First-principles data

At the PBEsol level, CrGe2S3 in Immm (+2.4% uniaxial strain along [001]) shows a magnetic moment of 0.67 μB/atom.
According to PBE, Co2GeSi in P21/m has a magnetic moment of 0.08 μB/atom.